1. AgHf₆Sb₂ in P-62m, (10-10) surface, film 6.7 angstroms in thickness: HSE12s computed E_gap 0.0 eV
2. PdCuBr6 in C2/m, sheet, 1 layer: PBEsol+DMFT computed E_gap 0.0 eV
3. AlInPAs in Pmm2, (0 1 0) surface, film 10.2 angstroms in thickness: HSE06 computed E_gap 1.4 eV
4. Mo₃W₄ in C2/m, (1 1 0) surface, film 8.6 angstroms in thickness: r2SCAN computed E_gap 0.0 eV
5. FeTlBr₃ in Pnma, (0 0 1) surface, film 15.1 angstroms in thickness: HSE06 computed E_gap 3.3 eV
6. AlGaHf in P4/nmm, (1 0 0) surface, film 7.7 angstroms in thickness: r²SCAN+SOC computed E_gap 0.0 eV
7. FeSn (iron monostannide), slab model of the (10-11) surface, ~8 Å thick, outermost Sn replaced by Pb: HSE06 computed E_gap 0.0 eV
8. CaRuGa2 in Pnma, (001) surface, 8.8 Å film: HSE06 computed E_gap 0.0 eV
9. InCuAgSc in F-43m, (1 1 0) surface, film 6.9 angstroms in thickness: HSE12 computed E_gap 0.0 eV
10. Rb4AlIn3Bi4H4 in P3m1: PBEsol0 computed E_gap 1.0 eV
11. NiCoFeMn in I-4m2: PBEsol+DMFT computed E_gap 0.0 eV
12. Ag₂Pd₆B in Fm-3m, (1 1 1) surface, film 9.3 angstroms in thickness: PBEsol computed E_gap 0.0 eV